DFT results

- cubic InIr6HfB (F-43m): Meep, on r2SCAN dense-line contrast of the mask 95.6 %, mask's best-focus shift between two pitches 5.5 nm
- TiWB2 (Amm2): Meep, on r2SCAN dense-line contrast of the mask 94.9 %, mask's best-focus shift between two pitches 6.0 nm
- AgSn2As3 (Cc): Meep, on r2SCAN+rVV10 dense-line contrast of the mask 92.5 %, mask's best-focus shift between two pitches 11.1 nm
- orthorhombic IrOs (Pmma): Meep, on r2SCAN dense-line contrast of the mask 91.0 %, mask's best-focus shift between two pitches 13.1 nm
- Os2AgB3 (P-3m1): Meep, on r2SCAN+rVV10 dense-line contrast of the mask 96.6 %, mask's best-focus shift between two pitches 5.7 nm
- HgTiSe2 (P-3m1): Meep, on r2SCAN+rVV10 dense-line contrast of the mask 95.0 %, mask's best-focus shift between two pitches 13.0 nm
- trigonal AgRe2B3 (P-3m1): Meep, on r2SCAN+rVV10 dense-line contrast of the mask 96.3 %, mask's best-focus shift between two pitches 5.8 nm
- orthorhombic NiB (Cmcm): Meep, on r2SCAN dense-line contrast of the mask 98.5 %, mask's best-focus shift between two pitches 6.2 nm
- triclinic In6HgTe4 (P-1): Meep, on r2SCAN+rVV10 dense-line contrast of the mask 93.2 %, mask's best-focus shift between two pitches 15.9 nm
- rhombohedral Al5Se8 (R-3m): Meep, on r2SCAN+rVV10 dense-line contrast of the mask 97.6 %, mask's best-focus shift between two pitches 5.4 nm
- tetragonal Ga4PtCo3 (P4/mmm): Meep, on r2SCAN dense-line contrast of the mask 95.5 %, mask's best-focus shift between two pitches 5.3 nm
- hexagonal AgOs3Re2 (P-6m2): Meep, on r2SCAN+rVV10 dense-line contrast of the mask 91.4 %, mask's best-focus shift between two pitches 11.2 nm
- Co3PtAl4 (P4/mmm): Meep, on r2SCAN dense-line contrast of the mask 97.6 %, mask's best-focus shift between two pitches 5.6 nm
- cubic GeIrTe (P213): Meep, on r2SCAN dense-line contrast of the mask 93.3 %, mask's best-focus shift between two pitches 8.0 nm
- tetragonal Sn2AlNb5 (I4/mcm): Meep, on r2SCAN dense-line contrast of the mask 96.4 %, mask's best-focus shift between two pitches 5.9 nm
- tetragonal Ir4ThBaGe4 (P4/mmm): Meep, on r2SCAN dense-line contrast of the mask 96.9 %, mask's best-focus shift between two pitches 5.6 nm